DFT results

gas-phase protolysis Ni(tmeda)Cl2 + H2O2 → Ni(tmeda)(OOH)Cl + HCl, tmeda: tetramethylethylenediamine
functional: ωB97X-D3(BJ)
Ni-Cl distance (reacting bond in the first reactant): 2.21 Å
Ni-Cl Mayer bond order (reacting bond in the first reactant): 0.83
Hirshfeld charge on the Ni in the first reactant: 0.28 e
H-O distance (reacting bond in the second reactant): 0.97 Å
H-O Mayer bond order (reacting bond in the second reactant): 0.98

post-reaction complex for the gas-phase ligand metathesis NiCl2 + AlH(CH3)2 → NiHCl + Al(CH3)2Cl, triplet
functional: ωB97X-D3(BJ)
Ni-Cl distance (bond that the reaction breaks): 2.27 Å
Ni-Cl Mayer bond order (bond that the reaction breaks): 0.58
Al-H distance (bond that the reaction breaks): 4.32 Å
Al-H Mayer bond order (bond that the reaction breaks): 0.00
Ni-H distance (bond that the reaction forms): 1.52 Å
Ni-H Mayer bond order (bond that the reaction forms): 0.98